compound & symmetry & theory & result \\
\hline
LuNi2B2 & C2/c & r2SCAN & computed band gap 0.00 eV \\
ScIrCuIn & F$\bar{4}$3m & r2SCAN & mean Bader basin volume (Sc) 10.2 Å³; mean Bader basin volume (Ir) 24.4 Å³; mean Bader basin volume (Cu) 14.9 Å³; mean Bader basin volume (In) 16.7 Å³ \\
BaCeMoN4 & P21/m & r2SCAN & mean electron mass 23.00 electron masses \\
Ho2O2S & P-3m1 & r2SCAN & hole mass (in the ab plane) 0.76 m_e; hole mass (along c) 5.5 m_e \\